Computed values

| Formula | Space group | Theory | Remark | Result |
|---|---|---|---|---|
| In2MoO6 | P42/mnm | r2SCAN + spin-orbit coupling | The undoped crystal's own electrons and holes change the coefficient by 10 μV/K or more up to 10¹⁸ per cm³ at 900 K, and the second set's often at heavier doping and lower temperature too. Those values hang on the gap, and on giving electrons and holes the same relaxation time. r2SCAN usually makes a gap too narrow. HSE06 gives these bands a gap of 2.32 eV | undoped Seebeck coefficient (a, 600 K) -350 μV/K; undoped Seebeck coefficient (c, 600 K) -936 μV/K |
| ordered Sb2Se1.5S1.5 | Pmc2_1 | r2SCAN + spin-orbit coupling | The undoped crystal's own electrons and holes change the coefficient by 10 μV/K or more up to 10¹⁸ per cm³ at 900 K, and the second set's often at heavier doping and lower temperature too. Those values hang on the gap, and on giving electrons and holes the same relaxation time. r2SCAN usually makes a gap too narrow. HSE06 gives these bands a gap of 1.40 eV | undoped Seebeck coefficient (b, 600 K) 3 μV/K |
| AgBiSnS3 | P21/m | HSE06 + spin-orbit coupling | - | undoped Seebeck coefficient (600 K) -18 μV/K |
| Sr2CaBN3 | P4/mmm | HSE06 + spin-orbit coupling | - | undoped Seebeck coefficient (a, 900 K) -39 μV/K |
| BiScS3 | P2_1/m | HSE06 + spin-orbit coupling | - | undoped Seebeck coefficient (600 K) 66 μV/K |
| AgScS2 | P-3m1 | r2SCAN + spin-orbit coupling | The undoped crystal's own electrons and holes change the coefficient by 10 μV/K or more up to 10¹⁸ per cm³ at 900 K, and the second set's often at heavier doping and lower temperature too. Those values hang on the gap, and on giving electrons and holes the same relaxation time. r2SCAN usually makes a gap too narrow. HSE06 gives these bands a gap of 1.91 eV | undoped Seebeck coefficient (600 K) 154 μV/K |
| SrYAgS3 | C2/m | r2SCAN + spin-orbit coupling | - | undoped Seebeck coefficient (best conducting, 600 K) -1 μV/K |
| Ge5As2Te8 | P-3m1 | HSE06 + spin-orbit coupling | - | undoped Seebeck coefficient (600 K) 137 μV/K; undoped Seebeck coefficient (900 K) 111 μV/K |
| La2GaN3 | C2/c | r2SCAN + spin-orbit coupling | - | undoped Seebeck coefficient (best conducting, 900 K) -200 μV/K; undoped Seebeck coefficient (second, 900 K) -896 μV/K; undoped Seebeck coefficient (third, 900 K) 241 μV/K |
| TlDySe2 | R-3m | HSE06 | - | undoped Seebeck coefficient (a, 900 K) 3 μV/K |
| Sc2S3 | Fddd | r2SCAN + spin-orbit coupling | - | undoped Seebeck coefficient (600 K) -306 μV/K |
| Ba3Bi2MgO9 | P-3m1 | HSE06 + spin-orbit coupling | - | undoped Seebeck coefficient (600 K) -500 μV/K; undoped Seebeck coefficient (900 K) -326 μV/K |